## HfZr3Zn2Al6 in R3m
PET-OMat-S (machine-learned potential) results
lowest optical phonon at the zone centre (negative if imaginary): 103.7 cm⁻¹